a-InGaZnO4, In atom (bonded to 6 O; 3.52 Å from the defect) at an O vacancy (charge +2; the missing O was bonded to 2 In, 1 Ga and 1 Zn; nearest metals Ga at 2.2 Å, Zn at 2.4 Å, In at 2.4 Å, In at 3.0 Å and Zn at 3.4 Å) by r2SCAN meta-GGA (remark: not checked against measurements; a learned potential made the glass; without the cell's charged background, about 0.2 eV higher per unit of positive charge; with the core hole its sign may differ) => initial-state indium 1s core-electron binding energy minus its mean value in the film without defects 0.24 eV, initial-state chemical shift of the In 1s XPS binding energy from the same atom's defect-free value -0.12 eV
a-In2O3, In atom (bonded to 6 O; 2.57 Å from the defect) at interstitial H (charge +1; as a hydroxyl; nearest metals In at 2.6 Å, In at 2.6 Å, In at 2.7 Å, In at 3.1 Å and In at 3.3 Å) by r2SCAN meta-GGA (remark: not checked against measurements; a learned potential made the glass; without the cell's charged background, about 0.2 eV higher per unit of positive charge; with the core hole its sign may differ) => initial-state indium 1s core-electron binding energy minus its mean value in the film without defects 0.04 eV, initial-state chemical shift of the In 1s XPS binding energy from the same atom's defect-free value 0.28 eV